BaPd2GaSn in P4/nmm by r2SCAN => Fermi-level density of states 0.61 per eV per atom